Within DFT-PBEsol, Ba₂LaO₆Ta (space group C2/m) (+2% biaxial strain in the (001) plane) is found to have a longest O bond length in the first coordination shell of 2.013 Å and an ε⊥ (normal to the (001) plane) of -2.006 %. hcp Zn (space group P6₃/mmc) (+2% uniaxial strain along [0001], other dimensions held) was studied in PET-OMat-S (machine-learned potential) (remark: without LO-TO splitting), where its maximum zone-center phonon frequency (no LO-TO splitting) equals 153 cm⁻¹. Measurements on unstrained Zn (hcp, P63/mmc) find a highest zone-centre phonon of 4.57 THz (80 K, Γ3+ mode). Mn (space group Im-3m) was studied in optB86b-vdW (remark: not the ground state), where its electronic density of states near the Fermi level (within about 0.2 eV) equals 2.043 states/eV per atom, its mean carrier speed at the Fermi energy equals 2.846 10⁵ m/s, its spin polarization near the Fermi level equals 37.40 % and its largest single-site spin moment (m_max) equals 0.644 μB. When Mn (α (A12), I-43m) is measured, the ordered moment is 0.5 μB (for Mn, 24g2 site). HfN₅Zr₄ (space group R-3m) (+1.5% uniaxial strain along [0001]) was studied in DFT-PBE, where its average transverse strain equals -0.440 %. Within WC, MoNb₂W (space group Pmm2) (at 4 GPa) is found to have a volume of 16.3 Å^3/atom. MoN (space group P6₃/mmc) (+3% biaxial strain in the (0001) plane, other dimensions held) was studied in PET-OMat-S (machine-learned potential), where its strain energy equals 42.49 meV/atom and its avg. in-plane stress (+ = tension) equals 20.74 GPa. Within DFT-PBEsol, AlGaS₆Sc₂ (space group R3) is found to have a volume of 19.2 Å^3/atom. HfN₂Zr (space group P4/mmm) (-3% biaxial strain in the (001) plane) was studied in DFT-PBEsol (remark: without LO-TO splitting), where its maximum zone-center phonon frequency (no LO-TO splitting) equals 606 cm⁻¹.